Calculated properties

* molybdenum diphosphide [C2/m]: r²SCAN ⟨d⟩ from the Mo site to its 8 NNs 2.526 angstrom